{"compound": "(0001) surface of β-Si3N4 bearing 6.0 NH2 and 6.0 NH per square nanometer", "system": "band of the symmetric N-H stretch of NH2 bonded to Hf and Si (one mode per cell) at the reacting site after the step N-H* + Hf(NEtMe)4 → N-Hf(NEtMe)3* + HNEtMe, cell area 1.5 nm²", "method": "r²SCAN+rVV10", "remark": "not checked against measurements; the product may have lower forms", "per-cell infrared absorption intensity for light polarized normal to the surface [km/mol]": 0.0}
{"compound": "non-crystalline In–Ga–Zn oxide with [In]:[Ga]:[Zn] = 3:1:1", "system": "In atom (neighbours O at 2.12, 2.14, 2.15, 2.22 and 2.34 Å; H at 1.80 Å; nearest metal Zn at 3.10 Å; 1.8 Å from the defect) at interstitial H (charge -1; as H on metal; nearest metals In at 1.8 Å, In at 2.2 Å, Ga at 2.9 Å, In at 3.0 Å and Zn at 3.7 Å)", "method": "LAK on r²SCAN geometries", "remark": "such values missed their lab check, which had only other elements; a learned potential made the glass; usually not the lowest form at this charge; includes a lasting rearrangement of the glass", "¹¹⁵In quadrupolar coupling constant C_Q [MHz]": -245, "ηQ": 0.49}
{"compound": "substitutional Au on the Mo site in freestanding 2H-MoSe2 monolayer", "method": "HSE06", "remark": "the spin is unsure; such sites, shapes and spins missed their lab check", "net spin magnetic moment (q = 0) [μ_B]": 3}
{"compound": "aqueous acid attack by H3O⁺ on cluster-modeled InP (In(OH)2(H2O)-PH2) with hydrolytic In-P bond rupture", "system": "with 3 extra water molecules treated explicitly, 1 mol L⁻¹ etchant, via hydrolysis", "method": "PBE0-D3(BJ)/SMD//B3LYP-D4", "remark": "this method missed its lab check; the change with temperature is unreliable; the metal has fewer neighbors than in many solids, so may react far more easily than its film; the metal may hold too few waters; ωB97M-V's barriers on metals are below measured ones", "log10(k_Eyring/s⁻¹) per bond at 80 °C with 1 mol/L etchant": 0.9, "log10(k_Eyring/s⁻¹) per bond at 160 °C with 1 mol/L etchant": 3.1}